- RhAl (CsCl prototype), Σ3 (111)[1-10] symmetric tilt grain boundary, Cl on Al site, replacing the most tightly squeezed aluminum atom, one solute atom for every 0.61 nm²: r²SCAN (remark: not checked against measurements; the solute relaxes over 1 Å off that site) E_seg relative to a substitutional site in bulk RhAl (negative if bound) -0.39 eV